{"compound": "tetragonal Ca2RuCu3Ga4", "space_group": "P-4m2, tetragonal", "method": "r2SCAN meta-GGA", "reflectance (450 nm) [%]": 59, "reflectance (550 nm) [%]": 65, "reflectance (633 nm) [%]": 69, "reflectance (650 nm) [%]": 68}
{"compound": "orthorhombic YCuGa4", "space_group": "Cmcm, orthorhombic", "method": "r2SCAN meta-GGA", "colour CIELAB (L*)": 85, "colour CIELAB (a*)": 0.00, "colour CIELAB (b*)": 0.00, "colour CIELAB (C*)": 0.00}
{"compound": "monoclinic titanium(IV) bromide", "method": "r²SCAN+rVV10", "mean Bader charge (Ti) [e]": 1.86, "mean Bader charge (Br) [e]": -0.46}
{"compound": "triclinic C15H17N3", "space_group": "P-1, triclinic", "method": "r²SCAN+rVV10", "electron mass (at 14° from [1−1−1]) [m_e]": 1.8, "electron mass (at 16° from b) [m_e]": 10, "electron mass (at 17° from [1−11]) [m_e]": 19}
{"compound": "tetragonal Sr4MnF10", "space_group": "I4/m, tetragonal", "method": "r²SCAN+U", "mean spins with what they induce (Mn) [μB]": 5}
{"compound": "monoclinic NaInCr2O8·2H2O", "space_group": "C2/m, monoclinic", "method": "r2SCAN meta-GGA", "bulk over shear modulus": 2.16, "longitudinal sound speed [km/s]": 4.70, "transverse sound speed [km/s]": 2.52, "mean sound speed [km/s]": 2.81, "Debye temperature [K]": 372, "minimum lattice thermal conductivity [W/(m K)]": 1.1}
{"compound": "tetragonal ordered Pd3In0.5Al0.5", "space_group": "P4/mmm, tetragonal", "method": "r2SCAN meta-GGA", "field gradient Vzz (In) [×10²¹ V/m²]": 1.28, "field gradient's asymmetry (In)": 0.00, "quadrupole coupling size (In) [MHz]": 23.8, "highest NQR line (In) [MHz]": 3.97, "field gradient Vzz (Al) [×10²¹ V/m²]": -0.20, "field gradient's asymmetry (Al)": 0.00}
{"compound": "orthorhombic NbSb", "space_group": "Cmcm, orthorhombic", "method": "r2SCAN meta-GGA", "states at the Fermi level [per eV per atom]": 0.44}
{"compound": "monoclinic MgSi16O32", "space_group": "P2/m, monoclinic", "method": "r2SCAN meta-GGA", "energy above hull [meV/atom]": 87, "cohesive energy [eV/atom]": 6.32, "density [g/cm³]": 1.98}
{"compound": "hexagonal Ti4CuZnC2", "space_group": "P-6m2, hexagonal", "method": "r2SCAN meta-GGA", "resistivity times mean free path along worst axis [×10⁻¹⁶ Ω m²]": 61.3, "spin polarisation of current [%]": 13}
{"compound": "RuCuSn4", "space_group": "I4/mcm", "method": "r2SCAN meta-GGA", "remark": "metallic, and in good metals electrons carry most of the heat", "bulk over shear modulus": 2.46, "longitudinal sound speed [km/s]": 4.23, "transverse sound speed [km/s]": 2.17, "mean sound speed [km/s]": 2.43, "Debye temperature [K]": 266, "minimum lattice thermal conductivity [W/(m K)]": 0.64}
{"compound": "tetragonal NbFe2Pt", "space_group": "P4/mmm, tetragonal", "method": "r2SCAN meta-GGA", "resistivity times mean free path along worst axis [×10⁻¹⁶ Ω m²]": 13.5, "spin polarisation of current [%]": -63}